Compound  Case  Method  Remark  Result
isolated neutral Sc–Co atom pair  lowest-energy spin-unrestricted solution found  scalar-relativistic r2SCAN  -  excess of α over β electrons at an interatomic distance of 0.5 Å 2; excess of α over β electrons at an interatomic distance of 0.6 Å 0.00; excess of α over β electrons at an interatomic distance of 0.7 Å 0.00; excess of α over β electrons at an interatomic distance of 0.8 Å 0.00; excess of α over β electrons at an interatomic distance of 0.9 Å 0.00; excess of α over β electrons at an interatomic distance of 1 Å 0.00
isolated neutral P–Mn atom pair  lowest-energy spin-unrestricted solution found  scalar-relativistic r2SCAN  -  excess of α over β electrons at an interatomic distance of 0.2 Å 2; excess of α over β electrons at an interatomic distance of 0.25 Å 0.00; excess of α over β electrons at an interatomic distance of 0.3 Å 0.00; excess of α over β electrons at an interatomic distance of 0.35 Å 0.00; excess of α over β electrons at an interatomic distance of 0.4 Å 0.00; excess of α over β electrons at an interatomic distance of 0.45 Å 2
an isolated pair of neutral Mg and Ar atoms  lowest electronic state found, spin-unrestricted  scalar-relativistic r2SCAN  -  excess of α over β electrons at an interatomic distance of 0.125 Å 0.00; excess of α over β electrons at an interatomic distance of 0.15 Å 0.00; excess of α over β electrons at an interatomic distance of 0.2 Å 0.00; excess of α over β electrons at an interatomic distance of 0.25 Å 0.00; excess of α over β electrons at an interatomic distance of 0.3 Å 2; excess of α over β electrons at an interatomic distance of 0.35 Å 2
isolated neutral Kr–Bi atom pair  lowest-energy spin-unrestricted solution found  scalar-relativistic Hartree-Fock  unlike r2SCAN's  excess of α over β electrons at an interatomic distance of 0.4 Å 3; excess of α over β electrons at an interatomic distance of 0.6 Å 3
isolated neutral B–Te atom pair  lowest-energy spin-unrestricted solution found  scalar-relativistic r2SCAN  -  excess of α over β electrons at an interatomic distance of 0.45 Å 1; excess of α over β electrons at an interatomic distance of 0.5 Å 1; excess of α over β electrons at an interatomic distance of 0.6 Å 1; excess of α over β electrons at an interatomic distance of 0.7 Å 1; excess of α over β electrons at an interatomic distance of 0.8 Å 1; excess of α over β electrons at an interatomic distance of 0.9 Å 1
an isolated pair of neutral Sr and Rh atoms  lowest electronic state found, spin-unrestricted  scalar-relativistic r2SCAN  -  excess of α over β electrons at an interatomic distance of 0.8 Å 1; excess of α over β electrons at an interatomic distance of 0.9 Å 1; excess of α over β electrons at an interatomic distance of 1 Å 1; excess of α over β electrons at an interatomic distance of 1.1 Å 1; excess of α over β electrons at an interatomic distance of 1.2 Å 1; excess of α over β electrons at an interatomic distance of 1.3 Å 1
isolated neutral He–Rh atom pair  lowest-energy spin-unrestricted solution found  scalar-relativistic r2SCAN  -  excess of α over β electrons at an interatomic distance of 0.7 Å 1; excess of α over β electrons at an interatomic distance of 0.8 Å 1; excess of α over β electrons at an interatomic distance of 0.9 Å 1; excess of α over β electrons at an interatomic distance of 1 Å 1; excess of α over β electrons at an interatomic distance of 1.1 Å 1; excess of α over β electrons at an interatomic distance of 1.2 Å 1
an isolated pair of neutral Co and Tc atoms  lowest electronic state found, spin-unrestricted  scalar-relativistic r2SCAN  -  excess of α over β electrons at an interatomic distance of 1.5 Å 4; excess of α over β electrons at an interatomic distance of 1.6 Å 4; excess of α over β electrons at an interatomic distance of 1.8 Å 4; excess of α over β electrons at an interatomic distance of 2 Å 6
isolated neutral N–Fe atom pair  lowest-energy spin-unrestricted solution found  scalar-relativistic r2SCAN  -  excess of α over β electrons at an interatomic distance of 0.125 Å 3; excess of α over β electrons at an interatomic distance of 0.15 Å 3; excess of α over β electrons at an interatomic distance of 0.2 Å 1; excess of α over β electrons at an interatomic distance of 0.25 Å 1; excess of α over β electrons at an interatomic distance of 0.3 Å 1; excess of α over β electrons at an interatomic distance of 0.35 Å 3
an isolated pair of neutral B and Rb atoms  lowest electronic state found, spin-unrestricted  scalar-relativistic Hartree-Fock  unlike r2SCAN's  excess of α over β electrons at an interatomic distance of 0.3 Å 4
isolated neutral Sc–Ni atom pair  lowest-energy spin-unrestricted solution found  scalar-relativistic r2SCAN  -  excess of α over β electrons at an interatomic distance of 0.2 Å 5; excess of α over β electrons at an interatomic distance of 0.25 Å 1; excess of α over β electrons at an interatomic distance of 0.3 Å 1; excess of α over β electrons at an interatomic distance of 0.35 Å 1; excess of α over β electrons at an interatomic distance of 0.4 Å 1; excess of α over β electrons at an interatomic distance of 0.45 Å 1
an isolated pair of neutral Ti and La atoms  lowest electronic state found, spin-unrestricted  scalar-relativistic r2SCAN  -  excess of α over β electrons at an interatomic distance of 1.4 Å 3; excess of α over β electrons at an interatomic distance of 1.5 Å 3; excess of α over β electrons at an interatomic distance of 1.6 Å 1; excess of α over β electrons at an interatomic distance of 1.8 Å 1; excess of α over β electrons at an interatomic distance of 2 Å 1
an isolated pair of neutral Ru and Xe atoms  lowest electronic state found, spin-unrestricted  scalar-relativistic ωB97M-V  unlike r2SCAN's  excess of α over β electrons at an interatomic distance of 0.5 Å 2; excess of α over β electrons at an interatomic distance of 2.6 Å 2
isolated neutral Sb–La atom pair  lowest-energy spin-unrestricted solution found  scalar-relativistic r2SCAN  -  excess of α over β electrons at an interatomic distance of 1.4 Å 2; excess of α over β electrons at an interatomic distance of 1.5 Å 2; excess of α over β electrons at an interatomic distance of 1.6 Å 2; excess of α over β electrons at an interatomic distance of 1.8 Å 2; excess of α over β electrons at an interatomic distance of 2 Å 2; excess of α over β electrons at an interatomic distance of 2.2 Å 0.00
isolated neutral K–I atom pair  lowest-energy spin-unrestricted solution found  scalar-relativistic PBE0  unlike r2SCAN's  excess of α over β electrons at an interatomic distance of 1.3 Å 0.00
isolated neutral P–Zr atom pair  lowest-energy spin-unrestricted solution found  scalar-relativistic r2SCAN  -  excess of α over β electrons at an interatomic distance of 0.2 Å 1; excess of α over β electrons at an interatomic distance of 0.25 Å 1; excess of α over β electrons at an interatomic distance of 0.3 Å 1; excess of α over β electrons at an interatomic distance of 0.35 Å 1; excess of α over β electrons at an interatomic distance of 0.4 Å 1; excess of α over β electrons at an interatomic distance of 0.45 Å 1